First-principles data

When gaseous As(NEtMe)2(OH) (name: bis(ethylmethylamino)(hydroxy)arsine) is calculated with binary-encounter-Bethe (BEB) theory on Hartree-Fock orbitals with an ωB97M-V threshold (remark: not checked against measurements), the electron-impact ionization rate coefficient (Maxwellian electrons, kT = 2 eV) is 6.9e-16 m³/s, the electron-impact ionization rate coefficient (Maxwellian electrons, kT = 3 eV) is 4.8e-15 m³/s, the electron-impact ionization rate coefficient (Maxwellian electrons, kT = 5 eV) is 3e-14 m³/s and the electron-impact ionization rate coefficient (Maxwellian electrons, kT = 10 eV) is 1.6e-13 m³/s.
When gaseous SbH2(OEt) (name: ethoxodihydridoantimony) is calculated with binary-encounter-Bethe (BEB) theory on G0W0 levels//ωB97X-D3(BJ) (remark: not checked against measurements), the electron-impact ionization rate coefficient (Maxwellian electrons, kT = 2 eV) is 3.6e-16 m³/s, the electron-impact ionization rate coefficient (Maxwellian electrons, kT = 3 eV) is 2.9e-15 m³/s, the electron-impact ionization rate coefficient (Maxwellian electrons, kT = 5 eV) is 1.9e-14 m³/s and the electron-impact ionization rate coefficient (Maxwellian electrons, kT = 10 eV) is 9.6e-14 m³/s.